| Compound | Case | Method | Remark | Result |
|---|---|---|---|---|
| Si–O bond-breaking reaction of the SiO₂ model cluster Si(OSiH₃)₂(OH)-OSiH₃ with HF and H₃PO₄ in water | associative mechanism, 3 additional explicit waters, preformed etchant complex at 1 mol/L | ωB97M-V/C-PCM//B3LYP-D4 | this method missed its lab check; in ωB97M-V/SMD it lies below a neighboring minimum, so is no barrier from that side | Gibbs energy of the second transition state relative to the separated reactants (H transfer, 25 °C) 58.1 kJ/mol |
| amorphous SiBCN (hydrogen content 8 at.%, cell composition Si₂₈B₂₄N₅₄C₈H₁₀) | one H2 molecule, energetically preferred site in one glass model, centered 2.82 Å from the nearest atom of the unperturbed network, closest approach H–H at 2.68 Å | r2SCAN+rVV10 | not checked against measurements; the glass is a bond-switching model; for the intact gas, which may also react with the glass | solution energy (from the free gas, negative if bound) -0.18 eV; zero-point correction to the solution energy 0.05 eV |